Calculated properties

According to r²SCAN, BaCa2Ge2 (P21/m) has a Ge–Ge nearest-neighbor distance of 2.80 Å, a shortest Ca–Ge bond length of 2.93 Å and a shortest Ba–Ge bond length of 3.50 Å. According to r²SCAN, MnIrZn2 (I4/mmm) has a bulk modulus of 162 GPa.